PBE gives MgCd3Zn2O6 (space group P3m1) (remark: without LO-TO splitting) a top zone-centre optical mode of 574 cm-1.
EAM (force field) gives Ta4PtAl11 (space group C222) (remark: doubtful: it relaxed to a cell whose proportions differ from the given one's by over 8%; without LO-TO splitting) a top zone-centre optical mode of 317 cm-1.
rev-vdW-DF2 predicts that Pb5S3Te2 (space group I4/mmm) (+1.5% biaxial strain in the (110) plane) has an elastic strain energy of 4.999 meV/atom and an average of the two in-plane principal stresses (tension taken as positive) of 1.641 GPa.
LDA predicts that FeNi2Ge (space group P4/mmm) (-2% biaxial strain in the (001) plane) (remark: not the ground state) has a net spin moment of 0.56 μB per atom.